Computed values

When the reaction 1/2 Br2(g) → Br(surface) on clean Cu(111) surface after uptake of 6.1 Br atoms/nm² (simulation cell with a 0.66 nm² cross-section parallel to the surface) is calculated with RPBE//r²SCAN+rVV10 (remark: r2SCAN+rVV10 missed its lab check), the mean reaction energy (from zero up to this coverage) is -1.34 eV and the mean reaction energy (from 4.6 per nm² up to this coverage) is -1.33 eV.
We ran r²SCAN+rVV10 on a C atom (bonded to 3 H and N; one of 2 alike) of gaseous (ethyldimethylamine)trihydridoaluminium (AlH3(NEtMe2)) (single molecule in vacuum) and found that its bond length C-H is 1.09 Å and its bond length C-N is 1.48 Å.